{"compound": "amorphous SiO2 surface model (OH coverage = 4.1 nm⁻²)", "system": "band of the Si-O stretch of OH bonded to Si (the higher in wavenumber of 2 such; 2 modes per cell) at the reacting site after the step O-H* + SiMe3(NC4H8) → O-SiMe2(NC4H8)* + CH4, 1.5 nm² cell", "method": "r²SCAN+rVV10", "remark": "not checked against measurements; one small patch, and a learned potential made the glass; the product may have lower forms", "IR band intensity per simulation cell (electric field along the surface normal) [km/mol]": 130}